First-principles data

compound	space group	case	theory	remark	result
CaFeC	-	slab model of the (100) surface, ca. 12 Å thick, in the ordered crystal's own setting	PBEsol+DMFT	-	max. long-lived d moment (PM state) 0.276 Bohr magnetons; maximum short-time (τ = 0) d-shell moment 1.755 Bohr magnetons; m*/m_band 1.190
TiPtNiZn	I-4m2	-	rMS-RPBEl	doubtful: the average over energy may be far from the value at the Fermi level itself, and can even change the other way	DOS within ~0.2 eV of E_F 0.404 states/eV per atom
TiTaSn	-	(001) film, about 7 Å thick, with Pb for the outermost Sn	optB86b-vdW	-	DOS within ~0.2 eV of E_F 0.728 states/eV per atom
GeS2	P42/nmc	Cu_Ge, 1 of 8 replaced	r2SCAN+D3(BJ)	-	lattice parameter a 3.444 Å; unit cell dimension c 10.98 Å; average distance from the impurity site to the 4 nearest atoms 2.214 Å; volume change per atom -1.540 %